DFT (PBEsol) gives ordered Sn0.5Si0.25Ge0.25O2 (#71) (-2.25% biaxial strain parallel to (001)) a lattice parameter a of 5.884 Å, a lattice parameter b of 6.224 Å, a c-axis length of 6.530 Å, a density ρ of 6.474 g/cc, an average nearest-neighbour interatomic distance of 1.829 Å and a shortest O–X distance (X in the first shell) of 1.761 Å.

PET-OMat-S (machine-learned potential) predicts that AgInS2 (silver indium disulfide) (#160) has an energy relative to the I-42d phase of 80.84 meV per atom.

PET-OMat-S (machine-learned potential) predicts that CoNi3Ge2Si2 (#6) (uniaxially strained by +1.5% along [001]) has an average volume per atom of 12.8 Å^3/atom.

r2SCAN+rVV10 predicts that BaAl2SnO6 (#155) has a calculated band gap Eg of 0.71 eV.

GFN1-xTB (tight binding) predicts that PbSi6C7 (#119) (remark: doubtful) has an average electron effective mass of 0.50 m0.

DFT (PBE) gives ordered Zn0.5Cd0.5SnO3 (#8) (-2.25% axial strain along [001] at fixed cross-section) (remark: doubtful) a directionally averaged hole effective mass (harmonic mean) of 6.789 m0.

PET-MAD-S 1.6 (machine-learned potential) predicts that Al3As2P (#156) has a C44 of 36.90 GPa, a ν (Hill average) of 0.254, an empirical Vickers hardness estimate of 6.348 GPa, a longitudinal wave speed cL in a polycrystal of 6.236 km s⁻¹, a vt (polycrystal) of 3.581 km s⁻¹ and an elastic Debye temperature θD of 422.0 K.

SevenNet-l3i5 (machine-learned potential) predicts that Ta2O5 (ditantalum pentoxide) (#12) (relaxed from C2/m) has an E_f of -2.74 eV atom⁻¹. Experimentally, Ta2O5 (phase not stated) has a formation enthalpy of -2062 kJ/mol.

DFT (r2SCAN) gives HfTiSi2 (P21/m) (+2.4% biaxial strain in the (001) plane) a longest Hf–X distance (X = first-shell neighbor) of 2.817 Å and an out-of-plane strain ε⊥ for the (001) orientation of -1.883 %.

DFT (PBEsol) predicts that In2PBi (#160) has an electronic density of states near the Fermi level (within about 0.2 eV) of 0.156 states/eV per atom and a mean Fermi velocity ⟨vF⟩ of 3.882 10⁵ m/s.

PBE+D3(BJ) predicts that InS (indium(II) sulfide) (#225) has a density ρ of 5.513 g/cc, an average nearest-neighbour interatomic distance of 2.807 Å, a lattice parameter a of 5.614 Å and a minimum nearest-neighbour distance for In of 2.807 Å. Measurements on InS (Pnnm) find a density of 5.18 g/cm³.

PBE0@PBE gives AlB2N3 (#194) a calculated lowest direct bandgap of 4.598 eV.

DFT (PBE) predicts that half-Heusler ScPtSb (#216) has a lowest zone-center optical phonon frequency (negative if imaginary) of 148.6 cm-1.

HSE06@PBE predicts that Mg2SbI (R3m) has a calculated lowest direct bandgap of 0.987 eV.

PBE+U gives AgCuCrO3 (#52) an average volume per atom of 11.6 Å^3/atom.

MACE-MPA-0 (machine-learned potential) gives HfGeSi2O8 (I-4m2) (remark: without LO-TO splitting) a maximum zone-center phonon frequency (no LO-TO splitting) of 1053 cm-1.

GW (G0W0 from PBE) gives half-Heusler TiCoSb (F-43m) (+1.2% biaxial strain in the (111) plane) a calculated band gap Eg of 1.34 eV.

PET-OMat-S (machine-learned potential) gives ordered In0.5Ga0.5As0.5Sb0.5 (#160) (pressurized to 2 GPa) an average volume per atom of 28.7 Å^3/atom.

hybrid DFT (HSE06) predicts that BaTiO3 (Amm2) (-3% biaxial strain in the (001) plane) has a calculated band gap Eg of 3.76 eV. In experiments on unstrained BaTiO3 (tetragonal perovskite), the band gap is 3.2 eV (approximate value).

hybrid DFT (HSE06) predicts that cubic stannous telluride (+1% biaxial strain parallel to (110)) has a calculated band gap Eg of 0.00 eV. In experiments on unstrained SnTe (NaCl type, Fm-3m), the band gap is 0.18 eV (300 K).

EAM (force field) gives NiCu2Al (#166) (uniaxially strained by +2.25% along [0001]) an average volume per atom of 12.9 Å^3/atom.

DFT (PBE) predicts that Ni9HgTl2 (I4mm) has a lattice parameter a of 3.788 Å and a c-axis length of 22.36 Å.

DFT (PBEsol) gives ordered In0.75Ga0.25S (#97) a density ρ of 4.886 g/cc, an average nearest-neighbour interatomic distance of 2.671 Å, a lattice parameter a of 7.532 Å, a c-axis length of 6.500 Å and an average distance from the S site to its 2 nearest neighbors of 2.489 Å.

DFT (LDA) gives GaAlNAs (#156) (lattice parameters set to GaAlNP values) an electronic density of states near the Fermi level (within about 0.2 eV) of 0.125 states/eV per atom.